First-principles data

formula  space group  theory  average Mg-site bond length (first coordination sphere) [Å]
Mg4HfGeO8  C2/m  r2SCAN  2.045
monoclinic MgNiPt₃S₅O₃  #8  r2SCAN  1.977